Computed values

Pd2LaCa (Pmc2_1) | r²SCAN | lanthanum 5d occupation number per atom 2.2 | lanthanum 5d band centre (filled states only, Fermi level at zero) -2.27 eV | lanthanum 4f occupation number per atom 0.2 | lanthanum 4f band centre (filled states only, Fermi level at zero) -2.33 eV | palladium 4d occupation number per atom 9.4 | palladium 4d band centre (filled states only, Fermi level at zero) -3.14 eV